the reaction BH2Cl* → BHCl* + H* on Mo(110); r²SCAN+rVV10//rev-vdW-DF2 (remark: the same calculation in rev-vdW-DF2 missed its lab check); activation barrier from the adsorbed reactant 0.50 eV; energy of the transition state relative to the gas-phase reactant -2.47 eV
elementary step C₂H₄_ads → 2 CH₂_ads at the Si-terminated tetragonal MoSi₂(112) surface; r²SCAN+rVV10//rev-vdW-DF2 (remark: the same calculation in rev-vdW-DF2 missed its lab check); activation barrier from the adsorbed reactant 1.66 eV; energy of the transition state relative to the gas-phase reactant 0.15 eV
the reaction Al(CH3CH(CH3)O)I* → Al(CH3CH(CH3)O)* + I* on Al-terminated Al3Ti(110); optB88-vdW//rev-vdW-DF2 (remark: the same calculation in rev-vdW-DF2 missed its lab check; the top lies below the separated reactants or products); activation barrier from the adsorbed reactant 0.72 eV
cleavage of hydrogen from surface-bound CH₂CH, with CH₂C and H both staying adsorbed, on RuAl(100) terminated by aluminum; RPBE//rev-vdW-DF2; activation barrier from the adsorbed reactant 1.26 eV